With HSE06+D3, we obtain for In3AsSe2S [#31] a net spin moment of 0.00 μ_B/atom.

With optB86b-vdW, we obtain for GeBrCl [#31] a formation enthalpy of -0.75 eV/atom.

With r2SCAN, we obtain for K3TaO4 [#189] a net spin moment of 0.00 μ_B/atom.

With a switching path (energies and Berry phases in r²SCAN), we obtain for Li2BeSiS4 [Pmn21] an intrinsic coercive electric field Ec of 57.3 MV/cm.

With PBEsol, from the optical spectrum, we obtain for CaNi2Al2 [I4/mmm] (wavelength: 555, thickness: 10) a Drude plasma frequency of 5.67 eV.

Calculations on Tl3Sb [R-3c] with anisotropic Eliashberg theory in PBEsol yield a Tc obtained by solving the anisotropic Eliashberg equations of 2.9 K.

With HSE06, we obtain for WO3N2H4 [#154] a calculated VBM–CBM gap of 4.67 eV.

Calculations on ScIn3Br6 [#148] with vdW-DF-cx yield an average volume per atom of 33.5 Å³ per atom.

Calculations on LiUO3 [#161] with r²SCAN+U yield a maximum local magnetic moment of 0.93 μ_B, a Js of 0.00 T and a ferromagnetic stabilization energy relative to the lowest competing magnetic order of -7 meV per magnetic atom.

Calculations on CsBrF [I4/mmm] with r²SCAN+rVV10 yield a decomposition energy ΔEd (compound minus competing phases) of -20 meV atom⁻¹.

With HSE06, we obtain for PtGeSe [#29] a calculated smallest direct gap of 1.48 eV.

Calculations on RbCd4As3 [#123] with HSE06 yield a calculated smallest direct gap of 0.64 eV.

With GW (G0W0 from r²SCAN), we obtain for LiNbCl6 [R-3] (start: r²SCAN) a calculated VBM–CBM gap of 4.01 eV.

Calculations on AsS (arsenic monosulfide) [#37] with r²SCAN+rVV10 yield a formation enthalpy of -0.05 eV/atom. Experiment gives AsS (β, realgar) a formation enthalpy of -31 kJ/mol (298.15 K).

With r²SCAN+rVV10, we obtain for TlTe2 [#123] a formation enthalpy of -0.11 eV/atom.

Calculations on NbOBr2 (niobium oxide dibromide) [#5] with HSE06 yield a calculated VBM–CBM gap of 1.78 eV.